With r2SCAN on r2SCAN+rVV10 geometries, we obtain for a surface Ir atom (bonded to O and 9 Ir, and to N of the adsorbate; 1.1 Å below the adsorbate-free surface's top heavy atom) beside intact adsorbed aniline on Ir(111)-(2×2) with 0.25 ML of O in fcc sites (adsorbate coverage of 0.98 per nm²) (remark: a bond of the surface opens) an atoms-in-molecules (AIM) charge on Ir in the ground state of 0.34 e and a Bader charge of Ir with the core hole (hole charge included) of 0.17 e.